Computed values

[r2SCAN+rVV10] monoclinic KPaI6 [C2/m]: electron density of states mass = 29 m_e, effective density of conduction states at 300 K = 4e+21 per cm³, distance to the next conduction band = 0.12 eV, hole mass = 1.3 m_e, hole mass within layers = 2.1 m_e, hole density of states mass = 1.5 m_e